At the MACE-MPA-0 (machine-learned potential) level, CrGeS2 (space group R-3m) (remark: not the ground state) shows a lowest optical phonon at the zone centre (negative if imaginary) of 33.75 cm⁻¹.

According to PET-OMat-S (machine-learned potential), Rh6SnSb (space group #225) has a volume of 16 Å³ per atom.

According to HSE06, ZrSn7O16 (space group #1) has a calculated band gap of 2.9 eV.

At the r²SCAN+SOC level, MgTlInCl4 (space group Cm) shows a calculated band gap of 2.8 eV.

According to r²SCAN+D3(BJ)-ATM, ZnVO3 (space group #63) has a volume of 14 Å³ per atom.

At the r2SCAN level, GeSn2Te3 (space group #12) shows a volume of 30 Å³ per atom.

According to PBEsol, Sc2ZnAl3 (space group P63/mmc) has an energy of formation of -0.5 eV per atom.

At the PET-MAD-S 1.6 (machine-learned potential) level, cotunnite-type calcium fluoride shows an energy relative to the fluorite structure of 32.69 meV/atom.

At the r²SCAN+D3(BJ) level, GeSnS2Se2 (space group Cm) (on the lattice of ZrSnS2Se2) shows a calculated smallest direct gap of 0.731 eV.

At the HSE06 level, Si2GeC (space group #8) shows a density of 3.931 g/cm³, a mean distance to the nearest neighbour of 2.028 Å, a lattice constant a of 6.021 Å, a lattice constant b of 10.41 Å, a lattice constant c of 5.695 Å and a β of the conventional cell of 90.04 °.

At the r2SCAN level, Rh2Cu3 (space group #166) ((0001) plane strained biaxially by +1.5%, remaining dimensions unchanged) (remark: without LO-TO splitting) shows a top optical phonon of 241 cm⁻¹.

According to r2SCAN, NaGeSb (space group #186) (remark: doubtful: the gap is so narrow that the bands may be inverted) has a hole mass (harmonic mean over directions) of 0.297 m_e.

According to HSE06, Ca2In3GaTe8 (space group #6) ((010)-plane biaxial strain: +1.2%) has a calculated band gap of 1.5 eV.

At the LDA level, rocksalt strontium oxide (space group #225) shows a calculated band gap of 3.1 eV. Experiment gives it a band gap of 5.8 eV.

According to PBEsol, VIrSn (space group F-43m) has a bulk modulus of 182 GPa.

At the r2SCAN level, In2Al3As5 (space group #119) (in the unit cell of Ga2Al3As5) (remark: without LO-TO splitting) shows a top optical phonon of 407 cm⁻¹.

At the PBEsol+D3(BJ) level, Sr4ZnO5 (space group #139) shows an energy of formation of -2.8 eV per atom.

At the BLYP level, cobalt digermanide (space group #58) (remark: doubtful: it includes the strain energy of another functional's geometry) shows an energy relative to the I4/mcm structure of -64.31 meV/atom.

According to LDA, CaSnS2 (space group P4/mmm) (remark: doubtful: the k-mesh, or the interpolation on it, may be too coarse) has a volume of 23 Å³ per atom.

At the PBEsol level, Cs2MgCdAs2 (space group #115) shows an elastic Debye temperature of 184.5 K.

At the PBEsol level, CdVAlO4 (space group #74) shows an energy of formation of -2.2 eV per atom.

According to MS-PBEl, BaSrPdAg (space group #216) has an energy of formation of -0.3 eV per atom.

At the PET-MAD-S 1.6 (machine-learned potential) level, Ba3Ga2O6 (space group #139) shows a shear modulus (Hill average) of 50.37 GPa, a Young's modulus (Hill average) of 130.2 GPa, an elastic constant C11 of 154.8 GPa, an elastic constant C12 of 113.0 GPa, an elastic constant C13 of 58.33 GPa and an elastic constant C33 of 173.9 GPa.

According to HSE06, MgSnHg2S4 (space group #121) has a calculated smallest direct gap of 2.131 eV.